Q: What does r2SCAN give for TiVO4 [P212121]?
A: The mean distance from V to its 6 nearest neighbours is 1.940 Å.

Q: What does r2SCAN give for Ti3V2C5 [C2/m]?
A: The mean distance from V to its 6 nearest neighbours is 2.114 Å.